hexagonal GaIrTi (P-62m) was studied in r2SCAN, where its mean Bader atomic volume of titanium equals 9.7 Å³, its mean Bader atomic volume of iridium equals 21.9 Å³ and its mean Bader atomic volume of gallium equals 13.4 Å³.
Within r2SCAN, orthorhombic TlHCO2 (Pnna) is found to have a conduction-band effective mass of 0.66 mₑ.
SrGeN2 (Pbca) was studied in r2SCAN, where its mean Bader atomic volume of strontium equals 16.9 Å³, its mean Bader atomic volume of germanium equals 9.2 Å³ and its mean Bader atomic volume of nitrogen equals 15.8 Å³.
Within r2SCAN+rVV10, monoclinic C5H12ClGaO (P2_1/c) is found to have a splitting of the top two valence bands of 0.00 eV.
Within r2SCAN, rhombohedral Ga3Y (R-3m) is found to have a 4d-projected electron count per Y site in the occupied bands of 2.3, an occupied Y 4d band center relative to the Fermi level of -2.50 eV, a 4s-projected electron count per Ga site in the occupied bands of 1.1, an occupied Ga 4s band center relative to the Fermi level of -6.19 eV, a 4p-projected electron count per Ga site in the occupied bands of 2.0 and an occupied Ga 4p band center relative to the Fermi level of -3.41 eV.
triclinic O24P6V4Zn3 (P-1) was studied in r2SCAN+U shifted to the HSE06 gap, where its refractive index in the long-wavelength limit equals 1.78, its electronic dielectric constant equals 3.18, its refractive index at a wavelength of 589 nm equals 1.81, its long-wavelength birefringence equals 0.047, its Δn(589 nm) equals 0.052 and its reciprocal dispersive power equals 37.
tetragonal Al3In4MgSr2 (P-4m2) was studied in r2SCAN, where its optical reflectivity R at 450 nm equals 63 %, its optical reflectivity R at 550 nm equals 60 %, its optical reflectivity R at 633 nm equals 61 % and its optical reflectivity R at 650 nm equals 60 %.
tetragonal AsCu2SbSr (P4/nmm) was studied in r2SCAN, where its interband part of Im ε(ω) at a photon energy of 3 eV equals 14 and its interband part of Im ε(ω) at a photon energy of 5 eV equals 8.0.